Calculated properties

compound	symmetry	system	functional	remark	result
pyrite-type palladium diselenide	-	As<sub>Se</sub> center, dopant: As, 12.5%	PW91	-	electronic DOS in a window of about ±0.4 eV centered on the Fermi energy 0.533 states/eV per atom
Al1 Li2 O4 V1	Pmmn	-	PBE0	doubtful	computed largest energy gap near the Fermi level 3.457 eV
InGaPAs	R3m	Pb substituting for Ga, 1 in 7	DFT-PBEsol	-	a 4.123 Å; c lattice constant 20.18 Å; doped-site bond distance d<sub>avg</sub>, averaged over the 4 nearest neighbours 2.749 Å; atomic volume change ΔΩ/Ω<sub>0</sub> 2.930 %
SnSi4Ge2C3	Cm	-	optB88-vdW	-	mean atomic volume 15.7 Å3/atom
Li3Ag	P63/mmc	(0001) surface, 4.6 Å film	WC	-	surface energy per unit area 0.79 J/m²
K1 O3 Rb1 Sn2	R-3m	-	DFT (LDA)	-	electron effective mass m* 0.22 m_0
Ag1 Al1 (11-20)	P-6m2	10.2 Å thick	WC	-	computed energy band gap 0.00 eV
Hf3SeS5	-	sheet	MACE-MPA-0 (machine-learned potential)	-	ΔH<sub>f</sub> -1.55 eV per atom
SnPtSe4	P2/m	sheet, 1 layer	WC	-	computed energy band gap 0.84 eV
As2 Ca3 Hg3 P1	P-62m	-	DFT-PBEsol	-	electronic DOS in a window of about ±0.4 eV centered on the Fermi energy 0.374 states/eV per atom
In1 Sn1 Ta6	Pm-3	-	DFT-PBE	-	a 5.327 Å
Cu1 O2 Pt1 (1 1 0)	Pmna	9.9 Å thick	DFT-PBE	doubtful: it includes the strain energy of another functional's geometry	surface energy per unit area 1.15 J/m²
Fe1 Mn1 Ni2	I-4m2	-	DFT-r2SCAN	-	electronic DOS in a window of about ±0.2 eV centered on the Fermi energy 0.446 states/eV per atom; average electron speed at the Fermi level 4.819 10⁵ m/s; spin polarization around the Fermi energy -35.52 %; largest local spin magnetic moment μ<sub>spin</sub> 3.641 μB
NaTiAsCl	R3m	-	PET-MAD-S 1.6 (machine-learned potential)	-	bulk modulus 40 GPa
C1 Li4 Sr1 Te1 (11-20)	R3m	4.3 Å thick	DFT-PBEsol	doubtful: it includes the strain energy of another functional's geometry	surface energy per unit area 0.35 J/m²
barium titanate	Pm	neutral v<sub>Ti</sub> center, 30 atoms per supercell, pure elements as reference	DFT-PBEsol	-	energy of formation 14.56 eV